Simulation summary

## NiPtZn6 (P4/mmm, tetragonal), 1 + 1 superlattice
r2SCAN meta-GGA results
remark: doubtful: two programs disagree under PBEsol
n(193 nm): 0.979

## Cr2HfZrTa2C6 (Pmn2_1, orthorhombic), 2 + 2 superlattice
DFT (PBEsol) results
remark: not the ground state
volume: 11 Å³ per atom